| formula | system | functional | remark | C 1s binding energy shift relative to C bonded to 3 H and Al in gas-phase trimethylaluminum [eV] |
|---|---|---|---|---|
| amorphous SiO2 with 4.1 Si-CH3 per nm² | C atom (in C2H6Al; bonded to 3 H and Al; one of 2 alike) of reacted AlMe3 (split into C2H6Al (on O) and CH3 (on Si)), coverage 0.69 per nm² | HSE06 ΔSCF on r²SCAN+rVV10 geometries | not checked against measurements; one small patch, and a learned potential made the glass; other products may be lower | -0.48 |